With r²SCAN+rVV10, we obtain for the reaction AlCl3(g) → AlCl2* + Cl* (dissociative adsorption; AlCl2 goes to the N atom and Cl to the Al atom) at two top atoms that face each other across a trough (bare Al and bare N) on clean (101̄0) surface of AlN (cell area 1.23 nm²) a saddle-point distance R(Al···N) of the bond formed in the reaction of 1.93 angstrom, a saddle-point distance R(Cl···Al) of the bond formed in the reaction of 2.27 angstrom and a TS bond length of the scissile Al-Cl bond of 3.84 angstrom.